* LaRu2SiC (Cmcm), face: (0 1 0): r2SCAN surface energy of the lowest termination of (010) 1.50 J/m²